| compound | space group | functional | result |
|---|---|---|---|
| gallium vanadium oxide GaVO₃ | Cmcm | r2SCAN+U | Bader volume averaged over Ga sites 8.2 Å^3; Bader volume averaged over V sites 8.1 Å^3; Bader volume averaged over O sites 11.4 Å^3 |
| SrPdAl₂ intermetallic | Cmcm | DFT-r2SCAN | Bader volume averaged over Sr sites 20.6 Å^3; Bader volume averaged over Pd sites 34.2 Å^3; Bader volume averaged over Al sites 17.6 Å^3 |
| lithium manganese iodide LiMnI₃ | C2/m | r2SCAN+U+rVV10 | Bader volume averaged over Li sites 4.4 Å^3; Bader volume averaged over Mn sites 16.4 Å^3; Bader volume averaged over I sites 51.9 Å^3 |
| AgHgSF | Pmma | DFT-r2SCAN | Bader volume averaged over Ag sites 20.6 Å^3; Bader volume averaged over Hg sites 26.7 Å^3; Bader volume averaged over S sites 22.5 Å^3; Bader volume averaged over F sites 17.1 Å^3 |
| barium nickel fluoride Ba₂Ni₃F₁₀ | C2/m | r2SCAN+U | Bader volume averaged over Ba sites 22.6 Å^3; Bader volume averaged over Ni sites 8.7 Å^3; Bader volume averaged over F sites 12.9 Å^3 |
| cesium barium bromide Cs₅BaBr₆ | C2/m | r2SCAN+rVV10 | Bader volume averaged over Cs sites 43.5 Å^3; Bader volume averaged over Ba sites 30.6 Å^3; Bader volume averaged over Br sites 49.0 Å^3 |
| CrNbS5 | P21/m | r2SCAN+rVV10 | Bader volume averaged over Cr sites 9.3 Å^3; Bader volume averaged over Nb sites 11.6 Å^3; Bader volume averaged over S sites 22.1 Å^3 |
| lanthanum cobalt antimonide LaCo₂Sb₂ | P4/nmm | DFT-r2SCAN | Bader volume averaged over La sites 21.7 Å^3; Bader volume averaged over Co sites 15.2 Å^3; Bader volume averaged over Sb sites 23.8 Å^3 |
| CuAl2Se3I | Cm | r2SCAN+rVV10 | Bader volume averaged over Cu sites 15.5 Å^3; Bader volume averaged over Al sites 6.5 Å^3; Bader volume averaged over Se sites 34.8 Å^3; Bader volume averaged over I sites 41.4 Å^3 |
| PdAl4Si | R-3m | DFT-r2SCAN | Bader volume averaged over Pd sites 35.8 Å^3; Bader volume averaged over Al sites 9.2 Å^3; Bader volume averaged over Si sites 32.4 Å^3 |
| BaCu5Si2 | Immm | DFT-r2SCAN | Bader volume averaged over Ba sites 25.7 Å^3; Bader volume averaged over Cu sites 16.0 Å^3; Bader volume averaged over Si sites 16.4 Å^3 |
| AgAu₄ intermetallic | C2/m | DFT-r2SCAN | Bader volume averaged over Ag sites 15.5 Å^3; Bader volume averaged over Au sites 18.0 Å^3 |